compound & case & theory & remark & C_Q(⁶⁷Zn) [MHz] & EFG asymmetry parameter η \\
\hline
low-density non-crystalline InGaZnO$_{4}$ (mass density 4.75 g/cm³) & Zn atom (bonded to 4 O at 1.95 to 2.07 Å), sample 3, generated by quenching, no defect introduced & r²SCAN & such values missed their lab check; a learned potential made the glass & 18.7 & 0.87 \\